- pristine Cu(111) against a methylated amorphous SiO2 model of SiOCH bearing 2.8 Si-CH3 and 1.4 OH groups per nm², initial uptake of bis(ethylcyclopentadienyl)ruthenium after the inhibitor methanethiol (100 Pa; a layer with a one-molecule gap in each cell wherever it stays), precursor gas at 10 Pa: transition-state theory on optB88-vdW//r2SCAN+rVV10 (no better than guessing on published processes) (remark: r2SCAN+rVV10 missed its lab check on sticking probabilities; first steps on ideal surfaces, not a film's selectivity; one patch of a glass that a learned potential made; the limits are for a further step that takes 1 s or no time; the slab may have a lower form; this approach missed its lab check on selectivity) lower limit of log_10[R_uptake(Cu(111))/R_uptake(SiOCH)] at 150 °C -2.1, maximum log10 ratio of uptake rates, Cu(111) over SiOCH, at 150 °C (upper bound) 1.6